Np1 O12 Pa3 Rb4 (#229); r2SCAN; d_NN(Np–O): 2.17 Å; d_NN(Pa–O): 2.18 Å; d_NN(Rb–O): 3.09 Å
Zr3TaN4 (R-3m); r2SCAN; d_NN(Ta–N): 2.21 Å; d_NN(Zr–N): 2.28 Å
EuZnGe (P63/mmc); r2SCAN; d_NN(Zn–Ge): 2.47 Å; d_NN(Eu–Zn): 3.27 Å
Cu1 Hf3 Zn8 (#160); r2SCAN; nearest-neighbour Zn–Zn distance: 2.53 Å; d_NN(Hf–Zn): 2.93 Å; d_NN(Cu–Zn): 2.94 Å
Ac1 Np3 O12 Rb4 (#12); r²SCAN+U; d_NN(Np–O): 1.94 Å; d_NN(Ac–O): 2.43 Å; d_NN(Rb–O): 3.11 Å
ordered Ta0.5Nb2.5C2 (#12); r2SCAN; d_NN(Nb–C): 2.17 Å; d_NN(Ta–C): 2.21 Å
C7H15ClN2O4 (#1); r²SCAN+rVV10; d_NN(H–N): 1.02 Å; d_NN(C–H): 1.09 Å; d_NN(O–Cl): 1.44 Å; d_NN(C–N): 1.46 Å
Co2 Cu1 Hf4 Ir1 (#166); r2SCAN; d_NN(Hf–Co): 2.75 Å; d_NN(Hf–Cu): 2.76 Å; d_NN(Hf–Ir): 2.79 Å
Al3 Cu2 Pd1 Zr3 (#189); r2SCAN; d_NN(Cu–Al): 2.52 Å; d_NN(Pd–Al): 2.61 Å; d_NN(Zr–Pd): 2.78 Å
Ni1 Rh4 Ti1 Zn2 (#123); r2SCAN; d_NN(Ni–Rh): 2.57 Å; d_NN(Rh–Zn): 2.57 Å; d_NN(Ti–Rh): 2.60 Å
Y8As3PSe4 (R-3m); r2SCAN; d_NN(Y–P): 2.79 Å; d_NN(Y–As): 2.84 Å; d_NN(Y–Se): 2.94 Å
Al3 Ni4 Sc1 (#166); r2SCAN; d_NN(Ni–Al): 2.45 Å; d_NN(Sc–Ni): 2.58 Å
CsSmSe4 (P4/nbm); r²SCAN+rVV10; nearest-neighbour Se–Se distance: 2.40 Å; d_NN(Sm–Se): 3.02 Å; d_NN(Cs–Se): 3.68 Å
Al8 Ru1 (#139); r2SCAN; nearest-neighbour Al–Al distance: 2.68 Å; d_NN(Ru–Al): 2.70 Å
C4H10I3NOPb (#19); r²SCAN+rVV10; d_NN(N–H): 1.03 Å; d_NN(H–C): 1.09 Å; d_NN(C–O): 1.42 Å; d_NN(H–I): 2.78 Å; d_NN(Pb–I): 3.16 Å
Ag1 Br6 Cr1 Na2 (#146); r²SCAN+U+rVV10; d_NN(Cr–Br): 2.54 Å; d_NN(Ag–Br): 2.78 Å; d_NN(Na–Br): 2.86 Å
Rb2Sn2S5 (C2/c); r²SCAN+rVV10; d_NN(Sn–S): 2.42 Å; d_NN(Rb–S): 3.23 Å
Mg2 Pd7 Sb2 (#44); r2SCAN; d_NN(Pd–Sb): 2.63 Å; d_NN(Mg–Pd): 2.65 Å
K6 O2 S1 (#12); r²SCAN+rVV10; d_NN(K–O): 2.52 Å; d_NN(K–S): 3.13 Å
As1 Au1 C2 V4 (#187); r2SCAN; d_NN(V–C): 2.01 Å; d_NN(V–As): 2.51 Å; d_NN(V–Au): 2.81 Å
Ag1 Al2 In1 Sc4 (#166); r2SCAN; d_NN(Sc–Ag): 2.92 Å; d_NN(Sc–Al): 2.92 Å; d_NN(Sc–In): 3.00 Å
Co3 Ge2 Mn1 (#164); r2SCAN; d_NN(Co–Ge): 2.40 Å; d_NN(Mn–Co): 2.47 Å
As1 Ni1 Ta2 (#38); r2SCAN; d_NN(Ni–As): 2.27 Å; d_NN(Ta–Ni): 2.58 Å
Y4Ga2Si5 (P2/m); r2SCAN; nearest-neighbour Ga–Ga distance: 2.38 Å; nearest-neighbour Si–Si distance: 2.40 Å; d_NN(Ga–Si): 2.41 Å; d_NN(Y–Si): 2.92 Å